RuTi in Pm-3m, Mo migration by the vacancy mechanism, on Ti's site, paired with a vacancy of Ti, rich limits set by the pure elements or spontaneous vacancies, ignoring other compounds
functional: r²SCAN
remark: this method missed its lab check; diffusion in real samples may be far faster
E_a for diffusion, equilibrium c_v, Ru-rich: 5.10 eV
E_a for diffusion, equilibrium c_v, Ti-rich: 6.79 eV

thermal ALD of RhSi on Si-terminated MnP-type RhSi(011) (axes b < a < c) from Rh(C2H4)2Cp, then SiCl4, then H2, doses: 10 Pa for 2 s then 100 Pa for 10 s then 100 Pa for 10 s, with 5 s purges
functional: a mean-field microkinetic model on r2SCAN+rVV10//rev-vdW-DF2 (worse than guessing on published processes)
remark: this model missed its lab check; the model has no sink for the precursor's carbon, so any that stays limits growth; no growth of RhSi; that may be false, as this functional puts deposition too far uphill; not yet steady
net Rh gain per ALD cycle at a substrate temperature of 300 °C: 0.064 atoms/nm²
net Si gain per ALD cycle at a substrate temperature of 300 °C: 0.024 atoms/nm²

ZnO (wurtzite), Mg content 50% of cation sites, stress-free, one quasi-random Zn24Mg24O48 cell, uniform polarization reversal through the layered hexagonal structure
functional: GGA-PBEsol
remark: not checked against measurements
energy barrier to polarisation reversal, ΔE_b: 35.4 meV per formula unit
energy of the switched state relative to the initial state, with the dopant sites unchanged: 0.0 meV per formula unit

amorphous Ga2O3, Ga atom (neighbours O at 1.85, 1.91 and 1.94 Å; H at 1.58 Å; nearest metal Ga at 2.69 Å; 1.58 Å from the defect) at interstitial H (charge -1; as H on metal; nearest metals Ga at 1.6 Å, Ga at 2.1 Å, Ga at 2.8 Å, Ga at 2.8 Å and Ga at 3.5 Å)
functional: LAK on r2SCAN geometries
remark: such values missed their lab check; a learned potential made the glass; usually not the lowest form at this charge
⁷¹Ga NMR quadrupolar coupling parameter C_Q: -21.6 MHz
η_Q: 0.30

Si(100)-(2×1):H with one H on each dimer atom, etch step (*Si)2(*SiH)SiCl + Cl2(g) → (*Si)2SiCl2 + *SiHCl (Cl2 breaking the Si-Si dimer bond), 1.18 nm² cell
functional: r2SCAN+rVV10
remark: this method missed its lab check on barriers; a lower path may exist
intrinsic barrier from the adsorbed state: 0.39 eV
ΔE_TS (relative to the separated reactants): 0.12 eV
backward reaction barrier: 3.53 eV
E_a,overall (largest rise from any state to a later one): 0.39 eV

reactant complex of the gas-phase reaction Mo(MeCp)(CO)2(NO) + Si(NH2)4 → Mo(NH2)(CO)2(NO) + Si(NH2)3(cyclo[C(CH3)CHCHCHCH]), singlet; second reactant: a molecular model of an amino group; surface modeled: silicon nitride
functional: ωB97M-V//ωB97X-D3(BJ)
remark: not checked against measurements
H_rel (298 K, separated reactants as zero): -23.6 kJ mol⁻¹

α-alumina, aluminum-site vacancy (VAl), charge +2, spin 3/2, about C1 symmetry, nucleus: O with 1 O at 1.48 Å and 2 Al at 2.07 to 2.08 Å, 2.71 Å from the atom with the most spin
functional: HSE
remark: a lower, rearranged state exists; the state is in doubt
¹⁷O principal hyperfine coupling constant (smallest in magnitude): -1.75 MHz
oxygen-17 hyperfine interaction tensor eigenvalue with the middle absolute value: -5.35 MHz
principal component of A(¹⁷O) with the largest absolute value: -8.98 MHz
core spin-polarisation contribution to A_iso(¹⁷O): 2.95 MHz

single SnTe sheet adopting the SnS crystal structure, at +2% strain along the armchair axis with the other axis held, relaxed from a polar start
functional: r2SCAN+rVV10
remark: not checked against measurements
valence band maximum relative to the vacuum above (at 0.80 of the way from Γ to X): -4.309 eV
vacuum-aligned CBM at fractional position 0.83 along Γ→Y (top-side vacuum reference): -3.311 eV

OH-terminated α-quartz SiO2(0001) (geminal silanols, 9.7 OH/nm²), etch step (*O)2SiF(OH) + HCl(g) → (*O)2SiClF + H2O(g) (HCl replacing OH), 1.44 nm² cell
functional: r2SCAN+rVV10
ZPE correction to E_a (adsorbed state → TS): 0.08 eV
ΔE_ZPE of the transition state vs. separated reactants: 0.13 eV
ZPE correction to the reactant adsorption energy: 0.05 eV
zero-point vibrational energy (ZPVE) correction to the reaction energy, with reactants and products at infinite separation: 0.04 eV

α-quartz germanium dioxide in P3121, carbon-for-germanium substitution (CGe), in the growth that favours it most, with chemical potentials relative to the elements of -1.89 eV for C and -3.08 eV for Ge
functional: r2SCAN with HSE06 band edges
remark: not checked against measurements
defect formation energy of the 0 charge state for E_F at the valence band edge: 1.92 eV
defect formation energy of the -2 charge state for E_F at the valence band edge: 13.84 eV
formation energy (E_F = E_g/2): 1.92 eV

SiH3N(CH3)2/C54-TiSi2(131) (Si/Ti-terminated, axis convention a < b < c)
functional: rev-vdW-DF2
remark: some starts fell apart, so it may be short-lived
ΔZPE of adsorption: 0.01 eV
net Bader charge of the adsorbate: -0.57 e
Δφ on adsorption at 1.11 nm² per adsorbate: -0.33 eV
highest harmonic wavenumber of the adsorbate: 3030 cm-1

gaseous Co(CO)2(NO)(CNMe), CNMe: methyl isocyanide
functional: PBE0-D3(BJ)
shortest center-to-ligand Co-C distance: 1.794 Å
maximum Co-C distance between the central atom and its ligands: 1.855 Å
distance from the central Co to the ligand N atom: 1.655 Å
q_IAO of the central Co: 0.72 e
net Bader charge on the Co center: 0.72 e

Σ83(735) STGB with tilt axis [11-2] in fcc Ag
functional: RPBE
remark: not checked against measurements
W_sep: 0.88 J/m²

zinc-blende Si0.5Ge0.5 in F-43m, platinum-for-silicon substitution (PtSi), an ordered alloy, in its lowest form at each charge
functional: DD-r2SCAN
remark: the spin is unsure; not checked against measurements
algebraically smallest eigenvalue of P_ij, the elastic dipole tensor, in the -1 charge state with E_F at the valence-band edge (positive if the crystal expands): -6.2 eV
middle principal elastic dipole moment at charge -1, Fermi level at VBM (sign convention: positive expands the crystal): -0.3 eV
P_max(q = -1, E_F = E_VBM), largest eigenvalue of the elastic dipole tensor (positive = expansion): 8.9 eV

added Al atom in a-Si4O5N2, charge +1, mean over cells
functional: r2SCAN+rVV10 on r2SCAN geometries
remark: not checked against measurements; a learned potential made the glass; a lower path may be missing
activation barrier for moving 10 Å from the ground-state site: 3.60 eV

trimethylindium adsorbed on clean AlN(10-10), coverage 1.08 per nm², intact
functional: RPBE-D3//r2SCAN+rVV10
remark: not checked against measurements; partly dissociated, with a bond stretched by over 18%; at best metastable, as a reacted form is lower in r2SCAN+rVV10
energy of adsorption, negative when adsorption is favorable: -2.07 eV

YCoSi2 in Cmcm, r2SCAN structure, axes c < a < b
functional: r²SCAN
G/A (ballistic) across (111): 0.688 ×10¹⁵ S/m²

a-In-Ga-Zn-O (In:Ga:Zn = 10:1:1) containing an H_i defect, Fermi level at the conduction band minimum, against ½H2
functional: r²SCAN
remark: a learned potential made the glass; not checked against measurements
root-mean-square deviation of the formation energy from its site average, charge +1: 0.21 eV
std. dev. of ΔE_f among defect sites (charge state -1, only hydride sites kept at -1): 0.33 eV

(0001)-oriented β-Si3N4 with 6.0 NH2 and 6.0 NH surface species per nm², band of the wag of CH2 bonded to two C (one mode per cell) at the reacting site after the step N-H* + Si(nPr)Cl3 → N-Si(nPr)Cl2* + HCl, 1.5 nm² cell
functional: GGA-PBEsol
remark: not checked against measurements; the product may have lower forms
infrared intensity per cell for polarization perpendicular to the surface: 1.2 km/mol

cleavage of the Si–O bond by aqueous H2PO4⁻ in the SiF3-OSi(OH)3 cluster model of SiO2, 3 further explicit waters, etchant at 1 mol/L, associative path
functional: B3LYP-D4/C-PCM
remark: this method missed its lab check
Gibbs energy change at 25 °C on going from the structure at the foot of the ωB97M-V barrier to the one at its top: 43.2 kJ mol⁻¹

metathesis reaction SiCl4 + Al(C2H5)3 → SiCl3CH2CH3 + Al(C2H5)2Cl in the gas phase
functional: transition-state theory with Eckart tunneling on ωB97M-V//ωB97X-D3(BJ)
remark: not checked against measurements
log₁₀ of the second-order rate constant (cm³ molecule⁻¹ s⁻¹) in the infinite-pressure limit at 100 °C: -26.3
log₁₀ of the second-order rate constant (cm³ molecule⁻¹ s⁻¹) in the infinite-pressure limit at 200 °C: -24.1
log₁₀ of the second-order rate constant (cm³ molecule⁻¹ s⁻¹) in the infinite-pressure limit at 300 °C: -22.6
log₁₀ of the second-order rate constant (cm³ molecule⁻¹ s⁻¹) in the infinite-pressure limit at 400 °C: -21.5

two-atom system of uncharged He and Co in free space, lowest electronic state found, relative to the separate atoms
functional: scalar-relativistic CCSD(T)
remark: not checked against measurements
V(r = 1.2 Å): 3.590 eV
V(r = 1.3 Å): 2.502 eV
V(r = 1.4 Å): 1.895 eV
V(r = 1.5 Å): 1.492 eV
V(r = 1.6 Å): 1.227 eV
V(r = 2 Å): 0.682 eV

H abstraction from N2H4* by Me-amd* yielding NH2NH* and HMe-amd* on the (10-15) surface of ruthenium, HMe-amd: N,N'-dimethylacetamidine, Me-amd: N,N'-dimethylacetamidinate
functional: r2SCAN+rVV10//rev-vdW-DF2
remark: not checked against measurements
surface reaction energy ΔE, each adsorbate in its own cell: -0.12 eV

H adsorbed on the Al/Ni-terminated (110) surface of NiAl with 8.5 preadsorbed Cl atoms per nm², 0.94 nm² cell
functional: rev-vdW-DF2
remark: this method missed its lab check on clean surfaces
E_form (ref. H2(g)): 0.24 eV
change in adsorbate binding energy from the clean surface (positive = weakened, negative = strengthened): 0.55 eV